First-principles data

## monoclinic yttrium scandium indium nitride YSc2In3N6 [C2/m], +1.5% (010) biaxial strain, out-of-plane dimension fixed
revTPSS results
electron effective mass m*: 0.19 m_e

## Cs2InAlCl6 [Fm-3m], on the lattice of Cs2InAlBr6
PBEsol results
single-crystal elastic constant C11: 17.21 GPa
single-crystal elastic constant C12: 4.30 GPa
single-crystal elastic constant C44: -2.48 GPa

## tetragonal ordered HgTe0.5S0.5 [P-4m2], lattice parameters set to Cd2TeS values
HSE06 results
calculated band gap: 0.00 eV

## tetragonal ordered Ga0.5Al0.5Sb [P-4m2]
optB88-vdW results
hole conductivity effective mass (directional harmonic mean): 0.060 m_e
modulus of rigidity (Hill average): 29.18 GPa
Young's modulus E in the Hill approximation: 72.36 GPa
single-crystal elastic constant C11: 90.15 GPa
single-crystal elastic constant C12: 16.63 GPa

## monoclinic Ga2B3N3P2 [Cm], at a pressure of 5 GPa
PBEsol results
hole conductivity effective mass (directional harmonic mean): 0.368 m_e

## hafnium platinum sulfide HfPtS4, sheet, +0.5% in-plane biaxial strain
rSCAN results
strain energy: 0.373 meV atom⁻¹
avg. in-plane σ2D (tension > 0): 0.453 N/m

## tetragonal ordered Ga0.5In0.5N [P-4m2], at a pressure of 1.5 GPa
MACE-MPA-0 (machine-learned potential) results
volume: 13.6 Å^3/atom

## Al7P4As3 [Cm]
GFN1-xTB (tight binding) results
volume: 21.5 Å^3/atom

## rhombohedral silver iodide Ag2I3 [R-3c], at a pressure of 4.5 GPa
r²SCAN results
calculated band gap: 0.00 eV

## CaAu2In [Fm-3m]
PBE results
volume: 22.0 Å^3/atom

## trigonal scandium indium aluminum nitride ScInAlN3 [P3m1]
WC results
enthalpy of formation: -1.00 eV atom⁻¹

## orthorhombic sodium hydroxide [Pbcm], (010) biaxial strain, ε = +1.5%
PBE results
calculated band gap: 3.37 eV

## rhombohedral scandium aluminate [R3m]
PBE results
enthalpy of formation: -3.23 eV atom⁻¹

## trigonal ordered TiSe1.5Te0.5 [P3m1], lattice parameters set to Mo2Se3Te values
r2SCAN+rVV10 results
calculated band gap: 0.00 eV

## cubic PbZrO3 [Pm-3m], started as Pmmm
revPBE results
energy difference ΔE with respect to the Pm-3m phase: 0.00 meV atom⁻¹

## cubic YPtCu4 intermetallic [F-43m]
PBEsol results
lowest zone-centre optic mode frequency (negative when imaginary): 104.3 1/cm